First-principles data

According to ωB97M-V//r2SCAN+rVV10, the reaction WF6 → WF5* + F* at a full inhibitor layer of acetic acid (bound by AcOH + OH* → C2H3O2* + H2O; 3.4 per nm²) on a-SiO2 (4.1 OH/nm²) (simulation cell cross-section 1.45 nm²) (remark: not checked against measurements; one patch of a glass that a learned potential made; the slab has a lower form) has a transition-state energy relative to the separated reactants of 0.63 eV, an activation barrier from the adsorbed state of 1.06 eV and an inhibitor-induced shift in transition-state energy (inhibited minus uninhibited surface, each at its best site) of 0.30 eV.